Simulation summary

At the r²SCAN+rVV10 level, the (010) Al1 Ga2 P1 Se3 surface (Cm, no. 8) shows a surface energy of 0.7 J/m².
At the HSE06 level, CaAg2Se2 (P-3m1) shows a calculated minimum direct band gap of 1.49 eV and a calculated Eg (with SOC) of 1.38 eV.
According to r²SCAN+U, Mo2 O13 V4 (P1, no. 1) has a volume of 12 Å³/atom.
According to r2SCAN, B2 Mo1 Ti1 (Pmc2_1, no. 26) has a G-modulus of 224 GPa and an E of 528 GPa.
According to r2SCAN, Li8 O6 Ti1 (R-3, no. 148) has a crystal density of 2.70 g cm⁻³, an energy relative to competing phases of 15 meV per atom and an atomization energy per atom of 4.62 eV/atom.
At the r2SCAN level, the (10-10) Ag1 Cd2 Li6 surface (R-3m, no. 166) shows a surface energy of 0.7 J/m².
At the r2SCAN level, Hg1 K2 S4 Sn1 (I-42m, no. 121) shows a bulk modulus K of 26 GPa.
According to r²SCAN+rVV10, Cs3AsS4 (I-43m) has a formation energy from the elements of -1.0 eV/atom.
At the HSE06 fit to orders, Monte Carlo level, pyrochlore Mn2Sc2O7 (couplings: orders-hse06, transition: Curie, tesla: 5, scale: 0.5) (remark: with the couplings times 0.5) shows a Curie temperature from HSE06 energy mapping of 24 K.
According to r²SCAN+rVV10, Br6 Cs2 Rb1 Y1 (Fm-3m, no. 225) has a formation energy from the elements of -2.1 eV/atom.
According to r2SCAN, Ca2RhO4 (Cmce) has a crystal density of 4.74 g cm⁻³, an energy relative to competing phases of 49 meV per atom, an atomization energy per atom of 5.23 eV/atom and a N(EF) of 0.41 per eV per atom.
At the r²SCAN+DMFT at 600 K with a fixed double counting level, C3 Ti1 V2 (Immm, no. 71) shows a percentage of magnetic-ion-derived states at the poorer edge of the DMFT gap Eg, reported as 0 if Eg is zero or set by a wide band of 0.00 %.
According to r2SCAN, the (114) Ga5 Mn2 Ti1 surface (I4/mmm, no. 139) has a vacuum work function of 4.4 eV.
According to r²SCAN+U, Al1 Fe3 Li4 O8 (R-3m, no. 166) has a magnetization M of 0.0 μ_B/atom.
According to r2SCAN, Sr2Rh2Si (C2/c) has a crystal density of 6.00 g cm⁻³, an energy relative to competing phases of 11 meV per atom, an atomization energy per atom of 4.46 eV/atom and a N(EF) of 0.53 per eV per atom.
At the r²SCAN+rVV10 level, the (0001) I6 K1 Na2 Y1 surface (R3, no. 146) shows a surface energy of 0.1 J/m².
At the HSE06 level, Al2 Ca1 Ge2 O8 (P-3, no. 147) shows a calculated band gap of 5.7 eV.
According to r2SCAN, Al2 C1 N1 V4 (P-3m1, no. 164) has a magnetization M of 0.0 μ_B/atom.
At the r2SCAN level, B2 Fe1 Ir5 Mg2 (P4/mbm, no. 127) shows a volume of 13 Å³/atom.
At the the RPA on formation and cohesion (on r²SCAN's orbitals) level, kesterite Cu2BeSnS4 (remark: from white Sn) shows a RPA energy of formation ΔEf of -0.68 eV/atom.
According to r²SCAN+rVV10, B3 Na1 S5 (Pna2_1, no. 33) has a formation energy from the elements of -0.7 eV/atom.
According to r2SCAN, FeB-type lanthanum monosilicide (Pnma, no. 62) (nonmagnetic calculation) has a bulk modulus K of 70 GPa.
At the r²SCAN+rVV10 level, the (130) Cd1 Cs1 Nd1 Te3 surface (Cmcm, no. 63) shows a surface energy of 0.4 J/m².
According to a search for hops corrected in HSE06 (with a learned potential, which alone relaxed some or all structures), Na2 O6 Si1 Te1 (R3, no. 146) (ion: Na, by: vacancy, directions: 1) has a HSE06 hybrid-functional diffusion barrier of sodium vacancies along the easiest route of 0.38 eV.